formula	symmetry	theory	remark	total magnetic moment per atom [μB/atom]
CaIr2O5	#10	r2SCAN	the magnetic order is undecided	0.00
Co3TiS5	P-3m1	r2SCAN+rVV10	-	0.03
BeO	Fdd2	r2SCAN	-	0.00
NiGaSbS4	P3m1	r2SCAN+rVV10	the magnetic order is undecided	0.00